Ti2Mo3Si3 (C2/c, no. 15)
functional: r²SCAN
lattice constant a: 10.90 Å
lattice constant b: 9.673 Å
lattice constant c: 4.937 Å

Zr6InC (R-3, no. 148)
functional: GGA-PBEsol
energy of formation: -0.32 eV/atom

Pb4CdSe2Te3 (Cm, no. 8), phosphorus substitutional on selenium (next to 3 Cd and 3 Pb), 1 out of 6
functional: GGA-PBEsol
lattice constant a: 7.581 Å
lattice constant b: 4.364 Å
lattice constant c: 18.09 Å
mean distance from the doped site to its 6 nearest neighbours: 2.843 Å
change in volume per atom: -1.205 %

MgHg2SeTe2(010) surface (Cm, no. 8), 6.8 Å thick
functional: HSE06
theoretical smallest direct gap: 2.007 eV

La3CeCo2Ni2N2 (Fmmm, no. 69)
functional: GGA-PBEsol
net moment: 0.07 μB/atom

Ba2Au5Ga, (100)-oriented film, roughly 10 angstroms thick, using the ordered phase's crystallographic axes, outermost gold atoms replaced by zinc
functional: HSE06
theoretical band gap: 0.00 eV

In3P2As(100) surface (Pmn2_1, no. 31), 8.4 Å thick
functional: HSE06
theoretical band gap: 1.79 eV

Au2AgZn4(10-11) surface (R-3m, no. 166), 7.4 Å thick
functional: HSE06
theoretical band gap: 0.00 eV